Simulation summary

1. SnO2 in P42/mnm, V migration by the interstitial mechanism, rutile, charge +3, unpaired electrons: 2: DFT-HSE06 [0 0 1] migration barrier 0.79 eV
2. ThCr2Si2-type TbIr2Si2 (101) surface, top layer Si, then Ir: DFT-r2SCAN mean tensile surface stress (τ11 + τ22)/2 0.6 N/m
3. beta-MgMoO4 (110) surface in C2/m, top layer O, then O and Mg, from the bulk band edges: DFT-r2SCAN conduction band minimum below the vacuum level 3.15 eV
4. YPSe3S (011) surface in P-1, top layer Se, then S: r2SCAN+rVV10 surface energy σ 0.30 J m⁻²
5. monoclinic BaBiO3 in C2/m, point defect N_{O}, lattice site 8j, frac. coords. 0.04 0.26 0.3, grown under conditions where the defect forms most readily: r2SCAN with HSE06 band edges (remark: further charges may be stable) formation energy with the Fermi level at midgap 3.76 eV
6. BaCu3InS4 (110) surface in Ama2, top layer 3 S, then CuS: DFT-r2SCAN surface energy σ 0.38 J m⁻²
7. CaAu0.5Cu1.5Si2 in I4/mmm, random solid solution: DFT-r2SCAN ΔEf -0.45 eV per atom
8. Ti3Ni4 in R-3, (11-20) surface, ending in half a plane of Ni over Ti: DFT-r2SCAN electron work function 4.15 eV
9. YMnGe (100) surface in Pnma, top layer Y, then Mn: DFT-r2SCAN electron work function 2.66 eV
10. Ba4YPt3O12 in C2/m, (010) surface, ending in 2 O over 2 O and Ba4YPt3O4: DFT-r2SCAN mean tensile surface stress (τ11 + τ22)/2 -0.4 N/m
11. massicot (PbO), point defect Cl_{O}, at the defect's most favorable μ limit: r2SCAN+rVV10 with HSE06 band edges formation energy with the Fermi level at midgap 1.02 eV
12. AgCrP2S6 (010) surface in P2/c, top layer Ag, then 2 S, from the bulk band edges: DFT-HSE06 IP 6.23 eV